* the gas-phase dissociative ionization e⁻ + RhH(PF3)4 → RhH(PF3)3⁺ + PF3 + 2 e⁻: ωB97M-V//ωB97X-D3(BJ) (remark: not checked against measurements) minimum energy thermochemically required for the reaction at 0 K 9.61 eV